Computed values

| Compound | System | Theory | Remark | Bader atomic charge q(Mo) in the electronic ground state [e] | Bader charge of Mo with the core hole (hole charge included) [e] |
|---|---|---|---|---|---|
| Mo(110), with half a layer of O in threefold hollows (2×1) | surface Mo atom (bonded to 2 O and 10 Mo, and to O and C of the adsorbate; 1.1 Å below the adsorbate-free surface's top heavy atom) beside reacted tricarbonyl(1,3-cyclohexadiene)ruthenium (split into C8H8O2Ru (on Mo and O) and CO (on Mo)), coverage 0.89 per nm² | r2SCAN on r2SCAN+rVV10 geometries | other products may be lower | 0.77 | 0.31 |